Calculated properties

| Formula | Space group | Case | Functional | min. Eg^dir (G0W0, r2SCAN start) [eV] | Energy difference between the lowest direct and fundamental quasiparticle gaps (G₀W₀, r²SCAN starting point) [eV] |
|---|---|---|---|---|---|
| Ba4Bi2O | #107 | start: r²SCAN | G₀W₀@r²SCAN | 1.40 | 0.00 |